Computed values

* NbVC [P3m1], neutral Nb-on-V antisite (site 2 of 3), 36-atom cell: r2SCAN+SOC D(E) averaged from about 0.4 eV below to about 0.4 eV above E$_{F}$ 0.514 states/eV per atom
* IrSn [P-3m1], Lu substituting for Ir, 1 in 18: hybrid DFT (HSE06) D(E) averaged from about 0.4 eV below to about 0.4 eV above E$_{F}$ 0.326 states/eV per atom
* Ti$_{3}$NbC$_{2}$N$_{2}$ [Pm, no. 6], Ta-on-Nb substitution (next to 4 C and 2 N), 1 out of 4: DFT-PBEsol D(E) averaged from about 0.4 eV below to about 0.4 eV above E$_{F}$ 0.348 states/eV per atom
* SnGe$_{6}$ [R-3m, no. 166], neutral interstitial H, 42-atom host supercell: DFT (LDA) D(E) averaged from about 0.4 eV below to about 0.4 eV above E$_{F}$ 0.109 states/eV per atom